First-principles data

r2SCAN gives FeAl6 in Cmcm, orthorhombic (remark: metallic, and in good metals electrons carry most of the heat) an electronic thermal conductivity by Wiedemann Franz at 300 K of 18 W/(m K), a bulk over shear modulus of 1.77, a longitudinal sound speed of 7.68 km/s, a transverse sound speed of 4.36 km/s, a mean sound speed of 4.84 km/s, a Debye temperature of 589 K and a minimum lattice thermal conductivity of 1.5 W/(m K).
r2SCAN gives YNi2Si2 in I4/mmm (remark: metallic, and in good metals electrons carry most of the heat) an electronic thermal conductivity by Wiedemann Franz at 300 K of 44 W/(m K), a bulk over shear modulus of 1.87, a longitudinal sound speed of 6.52 km/s, a transverse sound speed of 3.65 km/s, a mean sound speed of 4.06 km/s, a Debye temperature of 492 K and a minimum lattice thermal conductivity of 1.3 W/(m K).
r2SCAN predicts that WRu3 in P63/mmc, hexagonal (remark: metallic, and in good metals electrons carry most of the heat) has an electronic thermal conductivity by Wiedemann Franz at 300 K of 26 W/(m K), a bulk over shear modulus of 1.93, a longitudinal sound speed of 6.27 km/s, a transverse sound speed of 3.47 km/s, a mean sound speed of 3.86 km/s, a Debye temperature of 477 K and a minimum lattice thermal conductivity of 1.3 W/(m K).
r2SCAN gives DyNi2B2C (dysprosium nickel borocarbide) in I4/mmm, tetragonal (remark: metallic, and in good metals electrons carry most of the heat) an electronic thermal conductivity by Wiedemann Franz at 300 K of 23 W/(m K), a bulk over shear modulus of 2.43, a longitudinal sound speed of 6.14 km/s, a transverse sound speed of 3.17 km/s, a mean sound speed of 3.54 km/s, a Debye temperature of 479 K and a minimum lattice thermal conductivity of 1.4 W/(m K).
r2SCAN gives ThPt in Cmcm (remark: metallic, and in good metals electrons carry most of the heat) an electronic thermal conductivity by Wiedemann Franz at 300 K of 50 W/(m K), a bulk over shear modulus of 4.78, a longitudinal sound speed of 3.40 km/s, a transverse sound speed of 1.37 km/s, a mean sound speed of 1.56 km/s, a Debye temperature of 159 K and a minimum lattice thermal conductivity of 0.40 W/(m K).
r2SCAN predicts that Sc2ZrGaC in P4/mmm, tetragonal (remark: metallic, and in good metals electrons carry most of the heat) has an electronic thermal conductivity by Wiedemann Franz at 300 K (PBEsol) of 24 W/(m K), a bulk over shear modulus of 1.24, a longitudinal sound speed of 7.12 km/s, a transverse sound speed of 4.44 km/s, a mean sound speed of 4.89 km/s, a Debye temperature of 557 K and a minimum lattice thermal conductivity of 1.3 W/(m K).
r2SCAN gives Rh7Sn in Fm-3m, cubic (remark: metallic, and in good metals electrons carry most of the heat) an electronic thermal conductivity by Wiedemann Franz at 300 K of 75 W/(m K), a bulk over shear modulus of 1.97, a longitudinal sound speed of 5.90 km/s, a transverse sound speed of 3.25 km/s, a mean sound speed of 3.62 km/s, a Debye temperature of 443 K and a minimum lattice thermal conductivity of 1.2 W/(m K).
r2SCAN gives Ru5Pt in P-62m (remark: metallic, and in good metals electrons carry most of the heat) an electronic thermal conductivity by Wiedemann Franz at 300 K of 43 W/(m K), a bulk over shear modulus of 1.89, a longitudinal sound speed of 6.32 km/s, a transverse sound speed of 3.52 km/s, a mean sound speed of 3.92 km/s, a Debye temperature of 487 K and a minimum lattice thermal conductivity of 1.3 W/(m K).
r2SCAN predicts that SrScPd2Al in I-4m2, tetragonal (remark: metallic, and in good metals electrons carry most of the heat) has an electronic thermal conductivity by Wiedemann Franz at 300 K of 26 W/(m K), a bulk over shear modulus of 3.32, a longitudinal sound speed of 4.28 km/s, a transverse sound speed of 1.98 km/s, a mean sound speed of 2.23 km/s, a Debye temperature of 238 K and a minimum lattice thermal conductivity of 0.59 W/(m K).
r2SCAN gives ThRhSn in P-62m (remark: metallic, and in good metals electrons carry most of the heat) an electronic thermal conductivity by Wiedemann Franz at 300 K of 16 W/(m K), a bulk over shear modulus of 2.44, a longitudinal sound speed of 4.23 km/s, a transverse sound speed of 2.18 km/s, a mean sound speed of 2.44 km/s, a Debye temperature of 257 K and a minimum lattice thermal conductivity of 0.60 W/(m K).
r2SCAN gives Hf4AlP in I422, tetragonal (remark: metallic, and in good metals electrons carry most of the heat) an electronic thermal conductivity by Wiedemann Franz at 300 K of 23 W/(m K), a bulk over shear modulus of 1.48, a longitudinal sound speed of 4.82 km/s, a transverse sound speed of 2.87 km/s, a mean sound speed of 3.18 km/s, a Debye temperature of 357 K and a minimum lattice thermal conductivity of 0.83 W/(m K).
r2SCAN predicts that HfNb2C3 in P-3m1, trigonal (remark: metallic, and in good metals electrons carry most of the heat) has an electronic thermal conductivity by Wiedemann Franz at 300 K of 26 W/(m K), a bulk over shear modulus of 1.37, a longitudinal sound speed of 7.75 km/s, a transverse sound speed of 4.72 km/s, a mean sound speed of 5.21 km/s, a Debye temperature of 684 K and a minimum lattice thermal conductivity of 1.9 W/(m K).
r2SCAN predicts that cubic Laves phase titanium diberyllide (remark: metallic, and in good metals electrons carry most of the heat) has an electronic thermal conductivity by Wiedemann Franz at 300 K (PBEsol) of 20 W/(m K), a bulk over shear modulus of 1.07, a longitudinal sound speed of 9.34 km/s, a transverse sound speed of 6.02 km/s, a mean sound speed of 6.61 km/s, a Debye temperature of 882 K and a minimum lattice thermal conductivity of 2.4 W/(m K).
r2SCAN predicts that LaAg2Si2 in I4/mmm, tetragonal (remark: metallic, and in good metals electrons carry most of the heat) has an electronic thermal conductivity by Wiedemann Franz at 300 K of 50 W/(m K), a bulk over shear modulus of 1.65, a longitudinal sound speed of 5.05 km/s, a transverse sound speed of 2.92 km/s, a mean sound speed of 3.25 km/s, a Debye temperature of 357 K and a minimum lattice thermal conductivity of 0.83 W/(m K).
r2SCAN+rVV10 predicts that Y2Sb in P4/nmm, tetragonal (remark: metallic, and in good metals electrons carry most of the heat) has an electronic thermal conductivity by Wiedemann Franz at 300 K (r2SCAN) of 15 W/(m K), a bulk over shear modulus of 1.62, a longitudinal sound speed of 4.53 km/s, a transverse sound speed of 2.63 km/s, a mean sound speed of 2.92 km/s, a Debye temperature of 286 K and a minimum lattice thermal conductivity of 0.59 W/(m K).
r2SCAN gives Ca5Mg in P4/mmm (remark: metallic, and in good metals electrons carry most of the heat) an electronic thermal conductivity by Wiedemann Franz at 300 K of 60 W/(m K), a bulk over shear modulus of 1.94, a longitudinal sound speed of 4.61 km/s, a transverse sound speed of 2.55 km/s, a mean sound speed of 2.84 km/s, a Debye temperature of 248 K and a minimum lattice thermal conductivity of 0.47 W/(m K).
r2SCAN predicts that Zr4TiZn in P4/mmm, tetragonal (remark: metallic, and in good metals electrons carry most of the heat) has an electronic thermal conductivity by Wiedemann Franz at 300 K (PBEsol) of 9.7 W/(m K), a bulk over shear modulus of 2.69, a longitudinal sound speed of 4.79 km/s, a transverse sound speed of 2.39 km/s, a mean sound speed of 2.68 km/s, a Debye temperature of 289 K and a minimum lattice thermal conductivity of 0.70 W/(m K).
r2SCAN gives Fe3Pt5 in Cmmm, orthorhombic (remark: metallic, and in good metals electrons carry most of the heat) an electronic thermal conductivity by Wiedemann Franz at 300 K (PBEsol) of 20 W/(m K), a bulk over shear modulus of 2.43, a longitudinal sound speed of 4.64 km/s, a transverse sound speed of 2.39 km/s, a mean sound speed of 2.68 km/s, a Debye temperature of 328 K and a minimum lattice thermal conductivity of 0.89 W/(m K).
r2SCAN predicts that Sc3SnC in Pm-3m (remark: metallic, and in good metals electrons carry most of the heat) has an electronic thermal conductivity by Wiedemann Franz at 300 K of 29 W/(m K), a bulk over shear modulus of 1.22, a longitudinal sound speed of 6.88 km/s, a transverse sound speed of 4.31 km/s, a mean sound speed of 4.74 km/s, a Debye temperature of 534 K and a minimum lattice thermal conductivity of 1.2 W/(m K).
r2SCAN predicts that CaIn5Al in P4/mmm, tetragonal (remark: metallic, and in good metals electrons carry most of the heat) has an electronic thermal conductivity by Wiedemann Franz at 300 K of 47 W/(m K), a bulk over shear modulus of 2.84, a longitudinal sound speed of 3.32 km/s, a transverse sound speed of 1.62 km/s, a mean sound speed of 1.82 km/s, a Debye temperature of 184 K and a minimum lattice thermal conductivity of 0.42 W/(m K).
r2SCAN predicts that Zr4RuPd in P4/mmm, tetragonal (remark: metallic, and in good metals electrons carry most of the heat) has an electronic thermal conductivity by Wiedemann Franz at 300 K of 22 W/(m K), a bulk over shear modulus of 2.38, a longitudinal sound speed of 5.11 km/s, a transverse sound speed of 2.65 km/s, a mean sound speed of 2.97 km/s, a Debye temperature of 328 K and a minimum lattice thermal conductivity of 0.80 W/(m K).
r2SCAN+rVV10 gives ZrI3 (zirconium triiodide) in P63/mcm, hexagonal (remark: metallic, and in good metals electrons carry most of the heat) an electronic thermal conductivity by Wiedemann Franz at 300 K (PBEsol + spin-orbit coupling) of 3.5 W/(m K), a bulk over shear modulus of 1.34, a longitudinal sound speed of 2.46 km/s, a transverse sound speed of 1.50 km/s, a mean sound speed of 1.66 km/s, a Debye temperature of 147 K and a minimum lattice thermal conductivity of 0.27 W/(m K).
r2SCAN gives BaCa2Ag2Sn2 in R-3m, rhombohedral (remark: metallic, and in good metals electrons carry most of the heat) an electronic thermal conductivity by Wiedemann Franz at 300 K (PBEsol + spin-orbit coupling) of 12 W/(m K), a bulk over shear modulus of 1.52, a longitudinal sound speed of 3.71 km/s, a transverse sound speed of 2.20 km/s, a mean sound speed of 2.43 km/s, a Debye temperature of 233 K and a minimum lattice thermal conductivity of 0.47 W/(m K).
r2SCAN predicts that A15 Mo3Sn in Pm-3n, cubic (remark: metallic, and in good metals electrons carry most of the heat) has an electronic thermal conductivity by Wiedemann Franz at 300 K of 41 W/(m K), a bulk over shear modulus of 2.08, a longitudinal sound speed of 6.08 km/s, a transverse sound speed of 3.29 km/s, a mean sound speed of 3.67 km/s, a Debye temperature of 430 K and a minimum lattice thermal conductivity of 1.1 W/(m K).
r2SCAN gives YCu4Ga in Cmmm (remark: metallic, and in good metals electrons carry most of the heat) an electronic thermal conductivity by Wiedemann Franz at 300 K of 68 W/(m K), a bulk over shear modulus of 2.23, a longitudinal sound speed of 5.03 km/s, a transverse sound speed of 2.67 km/s, a mean sound speed of 2.98 km/s, a Debye temperature of 360 K and a minimum lattice thermal conductivity of 0.95 W/(m K).
r2SCAN gives ZrCuSiP in P4/nmm (remark: metallic, and in good metals electrons carry most of the heat) an electronic thermal conductivity by Wiedemann Franz at 300 K of 47 W/(m K), a bulk over shear modulus of 1.51, a longitudinal sound speed of 6.86 km/s, a transverse sound speed of 4.07 km/s, a mean sound speed of 4.50 km/s, a Debye temperature of 541 K and a minimum lattice thermal conductivity of 1.4 W/(m K).
r2SCAN predicts that Y4AuZn2Al in R-3m, rhombohedral (remark: metallic, and in good metals electrons carry most of the heat) has an electronic thermal conductivity by Wiedemann Franz at 300 K of 16 W/(m K), a bulk over shear modulus of 1.94, a longitudinal sound speed of 4.36 km/s, a transverse sound speed of 2.41 km/s, a mean sound speed of 2.69 km/s, a Debye temperature of 281 K and a minimum lattice thermal conductivity of 0.63 W/(m K).
r2SCAN predicts that NbNiAs2 in Pnma, orthorhombic (remark: metallic, and in good metals electrons carry most of the heat) has an electronic thermal conductivity by Wiedemann Franz at 300 K of 15 W/(m K), a bulk over shear modulus of 1.90, a longitudinal sound speed of 5.78 km/s, a transverse sound speed of 3.22 km/s, a mean sound speed of 3.58 km/s, a Debye temperature of 428 K and a minimum lattice thermal conductivity of 1.1 W/(m K).
r2SCAN gives Cu3SiS4 in I-42m (remark: metallic, and in good metals electrons carry most of the heat) an electronic thermal conductivity by Wiedemann Franz at 300 K of 12 W/(m K), a bulk over shear modulus of 2.65, a longitudinal sound speed of 5.73 km/s, a transverse sound speed of 2.87 km/s, a mean sound speed of 3.22 km/s, a Debye temperature of 370 K and a minimum lattice thermal conductivity of 0.95 W/(m K).
r2SCAN gives Mg3RhAg2 in P4/mmm (remark: metallic, and in good metals electrons carry most of the heat) an electronic thermal conductivity by Wiedemann Franz at 300 K of 130 W/(m K), a bulk over shear modulus of 2.00, a longitudinal sound speed of 4.65 km/s, a transverse sound speed of 2.55 km/s, a mean sound speed of 2.84 km/s, a Debye temperature of 329 K and a minimum lattice thermal conductivity of 0.82 W/(m K).
r2SCAN predicts that TiNb5C4 in C2/m (remark: metallic, and in good metals electrons carry most of the heat) has an electronic thermal conductivity by Wiedemann Franz at 300 K of 18 W/(m K), a bulk over shear modulus of 2.05, a longitudinal sound speed of 7.32 km/s, a transverse sound speed of 3.98 km/s, a mean sound speed of 4.44 km/s, a Debye temperature of 564 K and a minimum lattice thermal conductivity of 1.5 W/(m K).
r2SCAN predicts that Hf2GeAs3 in P-4m2, tetragonal (remark: metallic, and in good metals electrons carry most of the heat) has an electronic thermal conductivity by Wiedemann Franz at 300 K (PBEsol) of 22 W/(m K), a bulk over shear modulus of 2.18, a longitudinal sound speed of 4.47 km/s, a transverse sound speed of 2.39 km/s, a mean sound speed of 2.67 km/s, a Debye temperature of 300 K and a minimum lattice thermal conductivity of 0.73 W/(m K).